Calculated properties

compound; symmetry; method; mass of O2 liberated in step 1 per unit mass of starting material [%]
NaAgO2; C2/m; r2SCAN; 9.8